Calculated properties

PBE+D3(BJ) gives hexagonal In2AlB3N6 [No. 174] a harmonic mean of the directional hole effective masses of 2.109 m_0.

PBEsol gives monoclinic LaLuNb2O8 [No. 5] (remark: doubtful) a harmonic mean of the directional hole effective masses of 1.665 m_0.

optB88-vdW gives a sheet of Sn3S2Se4 (+0.8% biaxial strain in its plane) a harmonic mean of the directional hole effective masses of 0.451 m_0, an E(ε) − E(0) of 1.290 meV per atom and a mean normal membrane stress (tension positive) of 0.595 N/m.

PBE gives monoclinic Cd6ZnSeTe6 [No. 8] a harmonic mean of the directional hole effective masses of 0.137 m_0.

PBEsol gives monoclinic Sc2GeSiO7 [No. 8] (remark: doubtful) a harmonic mean of the directional hole effective masses of 2.940 m_0.

r2SCAN gives orthorhombic Ag3PS4 [No. 31] (+2.4% biaxial strain in the (001) plane) a harmonic mean of the directional hole effective masses of 1.229 m_0, an E(ε) − E(0) of 6.031 meV per atom and an average in-plane stress (σxx + σyy)/2 (tensile > 0) of 1.975 GPa.

PBE predicts that γ-TeO2 [No. 19] (+2% biaxial strain in the (100) plane) has a harmonic mean of the directional hole effective masses of 3.362 m_0, an E(ε) − E(0) of 1.130 meV per atom and an average in-plane stress (σxx + σyy)/2 (tensile > 0) of 0.756 GPa.

WC gives trigonal B3NP2 [No. 156] a harmonic mean of the directional hole effective masses of 0.312 m_0.